DFT results

Task: estimate the r²SCAN result for an In atom (neighbours O at 2.08, 2.08, 2.11, 2.28, 2.37 and 2.60 Å; nearest metal Zn at 3.09 Å; 4.84 Å from the defect) at an O vacancy (charge +1; the missing O was bonded to 2 In and 1 Ga; nearest metals Ga at 1.8 Å, In at 2.0 Å, In at 2.9 Å, In at 3.3 Å and Zn at 3.3 Å) in a-InGaZnO (In:Ga:Zn = 3:1:1) (remark: a learned potential made the glass; this form is never the stable one in HSE06).
Answer: N$_{s}$↑ − N$_{s}$↓ in the atom's PAW sphere 0.005 electrons, p-orbital spin population in the atom's PAW sphere 0.001 electrons and d contribution to the atomic spin moment inside the PAW sphere 0.000 electrons

Q: What does LAK on r2SCAN geometries give for a Ga atom (neighbours O at 1.84, 1.85 and 1.85 Å; nearest metal Ga at 2.77 Å; 1.82 Å from the defect) at an O vacancy (charge +1; the missing O was bonded to 2 Ga and 1 Zn; nearest metals Ga at 1.6 Å, Ga at 1.8 Å, Zn at 2.0 Å, Zn at 3.1 Å and Ga at 3.7 Å) in a-InGaZnO$_{4}$ (low density, 5.24 g/cc) (remark: a learned potential made the glass; this form is never the stable one in HSE06)?
A: The N$_{s}$↑ − N$_{s}$↓ in the atom's PAW sphere is 0.031 electrons, the p-orbital spin population in the atom's PAW sphere is 0.064 electrons and the d contribution to the atomic spin moment inside the PAW sphere is 0.019 electrons.

Task: estimate the HSE06 on r2SCAN geometries result for a Ga atom (neighbours O at 1.85, 1.86 and 1.92 Å; nearest metal Ga at 3.02 Å; 1.77 Å from the defect) with the most spin in its sphere at an O vacancy (charge +1; the missing O was bonded to 2 Ga and 2 Zn; nearest metals Ga at 1.8 Å, Zn at 2.1 Å, Ga at 2.4 Å, Zn at 2.5 Å and Ga at 3.4 Å) in amorphous GaZnO_x (Ga/Zn = 2/1) (remark: a learned potential made the glass; this form is never the stable one in HSE06).
Answer: N$_{s}$↑ − N$_{s}$↓ in the atom's PAW sphere 0.161 electrons, p-orbital spin population in the atom's PAW sphere 0.130 electrons and d contribution to the atomic spin moment inside the PAW sphere 0.003 electrons

Task: estimate the r²SCAN result for a Ga atom (neighbours O at 1.77, 1.87, 1.90 and 1.97 Å; nearest metal Ga at 2.65 Å; 4.18 Å from the defect) at an O vacancy (charge +1; the missing O was bonded to 2 In and 2 Ga; nearest metals Ga at 1.8 Å, In at 2.1 Å, In at 2.2 Å, Ga at 2.5 Å and Ga at 3.8 Å) in amorphous InGaO_x (In/Ga = 1/2) (remark: a learned potential made the glass; this form is never the stable one in HSE06).
Answer: N$_{s}$↑ − N$_{s}$↓ in the atom's PAW sphere 0.003 electrons, p-orbital spin population in the atom's PAW sphere 0.003 electrons and d contribution to the atomic spin moment inside the PAW sphere 0.001 electrons

Q: What does HSE06 on r2SCAN geometries give for an In atom (neighbours O at 2.13, 2.14, 2.19, 2.19, 2.27 and 2.37 Å; nearest metal Zn at 2.87 Å; 4.28 Å from the defect) at an O vacancy (charge +1; the missing O was bonded to 1 In and 2 Zn; nearest metals Zn at 1.8 Å, In at 2.0 Å, Zn at 2.3 Å, Zn at 3.4 Å and Zn at 3.5 Å) in amorphous InZnO_x (In/Zn = 1/1) (remark: a learned potential made the glass; this form is never the stable one in HSE06)?
A: The N$_{s}$↑ − N$_{s}$↓ in the atom's PAW sphere is -0.001 electrons, the p-orbital spin population in the atom's PAW sphere is -0.001 electrons and the d contribution to the atomic spin moment inside the PAW sphere is 0.000 electrons.

Task: estimate the HSE06 on r2SCAN geometries result for a Zn atom (neighbours O at 1.90, 1.95 and 1.96 Å; nearest metal Ga at 2.88 Å; 1.91 Å from the defect) at an O vacancy (charge +1; the missing O was bonded to 1 Ga and 3 Zn; nearest metals Ga at 1.8 Å, Zn at 1.9 Å, Zn at 2.4 Å, Zn at 2.4 Å and Zn at 3.3 Å) in a-InGaZnO (In:Ga:Zn = 2:1:3) (remark: a learned potential made the glass; it may ionize in a larger cell; this form is never the stable one in HSE06).
Answer: N$_{s}$↑ − N$_{s}$↓ in the atom's PAW sphere 0.032 electrons, p-orbital spin population in the atom's PAW sphere 0.040 electrons and d contribution to the atomic spin moment inside the PAW sphere 0.009 electrons

Q: What does HSE06 on r2SCAN geometries give for an In atom (neighbours O at 2.04, 2.07, 2.07, 2.19 and 2.39 Å; nearest metal Ga at 2.89 Å; 4.41 Å from the defect) at an O vacancy holding two H (charge +1; as two H on metals; the missing O was bonded to 2 In, 1 Ga and 1 Zn; nearest metals In at 2.1 Å, In at 2.1 Å, Ga at 2.3 Å, Zn at 2.8 Å and Ga at 3.3 Å) in a-InGaZnO (In:Ga:Zn = 3:1:2) (remark: a learned potential made the glass; this form is never the stable one in HSE06)?
A: The N$_{s}$↑ − N$_{s}$↓ in the atom's PAW sphere is 0.002 electrons, the p-orbital spin population in the atom's PAW sphere is 0.004 electrons and the d contribution to the atomic spin moment inside the PAW sphere is 0.001 electrons.

Q: What does r²SCAN give for an In atom (neighbours O at 2.10, 2.12, 2.20, 2.35, 2.37 and 2.39 Å; nearest metal Zn at 3.06 Å; 5.04 Å from the defect) at interstitial H (charge 0; as H on metal; nearest metals Zn at 1.7 Å, Zn at 1.8 Å, Ga at 2.9 Å, In at 3.0 Å and Zn at 3.1 Å) in amorphous In-Ga-Zn oxide (In:Ga:Zn = 5:1:6) (remark: a learned potential made the glass; the structure isn't a minimum in HSE06; this form is never the stable one in HSE06)?
A: The N$_{s}$↑ − N$_{s}$↓ in the atom's PAW sphere is -0.002 electrons, the p-orbital spin population in the atom's PAW sphere is -0.001 electrons and the d contribution to the atomic spin moment inside the PAW sphere is 0.001 electrons.

Q: What does LAK on r2SCAN geometries give for an In atom (neighbours O at 2.08, 2.12, 2.16, 2.16 and 2.22 Å; nearest metal Zn at 3.03 Å; 3.17 Å from the defect) at interstitial H (charge 0; as H on metal; nearest metals Zn at 1.7 Å, In at 2.0 Å, Zn at 3.1 Å, In at 3.2 Å and Ga at 3.3 Å) in a-InGaZnO (In:Ga:Zn = 2:1:2) (remark: a learned potential made the glass; the structure isn't a minimum in HSE06; this form is never the stable one in HSE06)?
A: The N$_{s}$↑ − N$_{s}$↓ in the atom's PAW sphere is -0.003 electrons, the p-orbital spin population in the atom's PAW sphere is -0.003 electrons and the d contribution to the atomic spin moment inside the PAW sphere is 0.000 electrons.

Q: What does r²SCAN give for an O atom (neighbours Ga at 1.88 Å (which has 5 O), Ga at 1.89 Å (5 O), Ga at 2.02 Å (5 O); H at 2.18 Å; 2.18 Å from the defect) at interstitial H (charge 0; as H on metal; nearest metals Zn at 2.0 Å, Ga at 2.1 Å, Ga at 2.6 Å, Ga at 2.9 Å and Ga at 3.2 Å) in a-InGaZnO (In:Ga:Zn = 1:4:1) (remark: a learned potential made the glass; this form is never the stable one in HSE06)?
A: The N$_{s}$↑ − N$_{s}$↓ in the atom's PAW sphere is 0.006 electrons and the p-orbital spin population in the atom's PAW sphere is 0.109 electrons.

Task: estimate the LAK on r2SCAN geometries result for a Ga atom (neighbours O at 1.86, 1.87 and 1.94 Å; H at 2.19 Å; nearest metal Zn at 2.72 Å; 1.88 Å from the defect) with the most spin in its sphere at an O vacancy holding one H (charge 0; as H on metal; the missing O was bonded to 2 In and 1 Ga; nearest metals Zn at 1.7 Å, Ga at 1.9 Å, In at 2.4 Å, In at 2.5 Å and In at 3.8 Å) in amorphous In-Ga-Zn oxide (In:Ga:Zn = 1:2:1) (remark: a learned potential made the glass; it may ionize in a larger cell; this form is never the stable one in HSE06).
Answer: N$_{s}$↑ − N$_{s}$↓ in the atom's PAW sphere 0.136 electrons, p-orbital spin population in the atom's PAW sphere 0.095 electrons and d contribution to the atomic spin moment inside the PAW sphere 0.002 electrons

Q: What does r²SCAN give for an In atom (neighbours O at 2.01, 2.11, 2.12, 2.14 and 2.21 Å; nearest metal In at 3.15 Å; 5.15 Å from the defect) at an O vacancy (charge +1; the missing O was bonded to 1 In and 2 Zn; nearest metals Zn at 1.8 Å, In at 2.0 Å, Zn at 2.3 Å, In at 3.1 Å and In at 3.6 Å) in amorphous InZnO_x (In/Zn = 5/1) (remark: a learned potential made the glass; it may ionize in a larger cell; this form is never the stable one in HSE06)?
A: The N$_{s}$↑ − N$_{s}$↓ in the atom's PAW sphere is 0.002 electrons, the p-orbital spin population in the atom's PAW sphere is 0.002 electrons and the d contribution to the atomic spin moment inside the PAW sphere is 0.001 electrons.

Q: What does LAK on r2SCAN geometries give for a Ga atom (neighbours O at 1.86, 1.86 and 1.89 Å; nearest metal Ga at 3.08 Å; 1.73 Å from the defect) with the most spin in its sphere at an O vacancy (charge +1; the missing O was bonded to 1 In, 1 Ga and 1 Zn; nearest metals Ga at 1.7 Å, Zn at 2.0 Å, In at 2.5 Å, Ga at 3.1 Å and In at 3.5 Å) in a-InGaZnO (In:Ga:Zn = 1:3:2) (remark: a learned potential made the glass; this form is never the stable one in HSE06)?
A: The N$_{s}$↑ − N$_{s}$↓ in the atom's PAW sphere is 0.079 electrons, the p-orbital spin population in the atom's PAW sphere is 0.085 electrons and the d contribution to the atomic spin moment inside the PAW sphere is 0.012 electrons.

Task: estimate the LAK on r2SCAN geometries result for an O atom (neighbours Ga at 1.87 Å (which has 3 O), Ga at 1.96 Å (5 O), Zn at 2.19 Å (4 O), In at 2.32 Å (6 O); 4.8 Å from the defect) at an O vacancy holding one H (charge 0; as H on metal; the missing O was bonded to 1 Ga and 3 Zn; nearest metals Ga at 1.8 Å, Zn at 1.9 Å, Zn at 2.2 Å, Zn at 2.7 Å and Zn at 3.3 Å) in amorphous In-Ga-Zn oxide (In:Ga:Zn = 1:3:6) (remark: a learned potential made the glass; this form is never the stable one in HSE06).
Answer: N$_{s}$↑ − N$_{s}$↓ in the atom's PAW sphere 0.005 electrons and p-orbital spin population in the atom's PAW sphere 0.053 electrons

Task: estimate the LAK on r2SCAN geometries result for an O atom (neighbours Zn at 1.95 Å (which has 4 O), Zn at 1.96 Å (4 O), Zn at 1.96 Å (3 O), Zn at 2.08 Å (4 O); 2.51 Å from the defect) at interstitial H (charge 0; as H on metal; nearest metals Zn at 1.7 Å, Zn at 1.7 Å, Zn at 2.4 Å, Zn at 2.7 Å and Zn at 2.8 Å) in amorphous In-Zn oxide (In:Zn = 1:5) (remark: a learned potential made the glass; this form is never the stable one in HSE06).
Answer: N$_{s}$↑ − N$_{s}$↓ in the atom's PAW sphere 0.002 electrons and p-orbital spin population in the atom's PAW sphere 0.063 electrons

Task: estimate the HSE06 on r2SCAN geometries result for an H atom (neighbours Zn at 1.69 Å (which has 3 O), Zn at 1.75 Å (4 O); nearest O at 2.53 and 2.77 Å) at an O vacancy holding two H (charge +1; as two H on metals; the missing O was bonded to 1 In and 3 Zn; nearest metals Zn at 1.8 Å, Zn at 2.1 Å, In at 2.1 Å, Zn at 2.6 Å and Zn at 3.5 Å) in amorphous In-Ga-Zn oxide (In:Ga:Zn = 1:1:2) (remark: a learned potential made the glass; this form is never the stable one in HSE06).
Answer: N$_{s}$↑ − N$_{s}$↓ in the atom's PAW sphere 0.120 electrons